Computed values

We ran LDA on r2SCAN+rVV10 geometries on a wurtzite-phase Al0.67Sc0.33N(0001) layer between two aluminum (111) contacts held at the same potential (8 cation planes thick, ordered alloy with zigzag chains of the rarer cation, fcc Al strained to fit the film, abrupt single-domain model, polarized from bottom to top, with one N vacancy in the layer of cation plane 5 from the bottom, one per 55 Å², neutral cell) (remark: not checked against measurements; an electrode reconstructed) and found that its uncorrected E_form per vacancy with μ set by N2 at 0 K is 4.86 eV.